Simulation summary

- InGa$_3$PAs$_3$ [Pm, no. 6], -0.75% axial strain in the [010] direction: GGA-PBEsol longest center-to-vertex distance in the In coordination polyhedron 2.583 angstrom, mean transverse normal strain 0.180 %
- Sc$_8$AlInN$_{10}$ [P2/m, no. 10], +3% biaxial strain parallel to (001): DFT-LDA longest center-to-vertex distance in the In coordination polyhedron 2.288 angstrom, (001) out-of-plane strain -1.474 %
- In$_2$GeSiO$_7$ [Cm, no. 8], -1% biaxial strain parallel to (001): GGA-PBEsol longest center-to-vertex distance in the In coordination polyhedron 2.284 angstrom, (001) out-of-plane strain 1.034 %
- InB$_3$N$_3$Sb [Pmm2, no. 25], external pressure of 8 GPa: PBE+D3(BJ) longest center-to-vertex distance in the In coordination polyhedron 2.218 angstrom, ΔV/V$_0$ -26.35 %